First-principles data

Crystal; Space group; System; Method; Remark; Surface energy [J/m²]
Ge3C; P3m1; (11-20) surface, 3.6 Å film; PBEsol; -; 0.56
R-Nb2O5; C2/m; (110) surface, 7.3 Å film; LAK; doubtful: it includes the strain energy of another functional's geometry; 0.68
palladium diselenide; Pa3̄; (100) surface, film thickness 9.3 Å; PBE; -; 0.20
InAl₂P₂As; Imm2; (100) surface, film thickness 8.0 Å; PBE; doubtful: it includes the strain energy of another functional's geometry; 0.70
ordered Mg₀.₄Zn₀.₆Te; Imm2; (100) surface, film thickness 4.4 Å; PBEsol; -; 0.29
HCdOCl; P6₃mc; (112̄0) surface, film thickness 5.5 Å; LDA; doubtful: it includes the strain energy of another functional's geometry; 0.62
KCuS₂; Cmcm; (100) surface, film thickness 13.5 Å; PBEsol; -; 0.21
RuMo; R3̄m; (112̄0) surface, film thickness 9.7 Å; PBEsol; doubtful: it includes the strain energy of another functional's geometry; 2.84
CoP2; P21/c; (010) surface, 11.1 Å film; PW91; doubtful: it includes the strain energy of another functional's geometry; 1.71
PdNiSi2; Pmn21; (010) surface, 16.1 Å film; LDA; doubtful: it includes the strain energy of another functional's geometry; 2.11
alpha-quartz germanium oxide; P3₂21; (0001) surface, film thickness 7.7 Å; PBE; -; 0.82
epsilon-indium sulphide; -; (101̄1) surface, film thickness 11.0 Å; PW91; doubtful: it includes the strain energy of another functional's geometry; 0.30
alpha-quartz beryllium difluoride; -; (0001) surface, film thickness 7.0 Å; LDA; doubtful: it includes the strain energy of another functional's geometry; 1.05
molybdenum mononitride; I4/mmm; (110) surface, film thickness 8.0 Å; PET-OMat-S (machine-learned potential); -; 1.65
TaMoCo2; Pmmm; (110) surface, 4.3 Å film; PBE; doubtful: it includes the strain energy of another functional's geometry; 2.53
Pb₄SnSe₅; R3̄m; (112̄0) surface, film thickness 8.6 Å; PBEsol; -; 0.35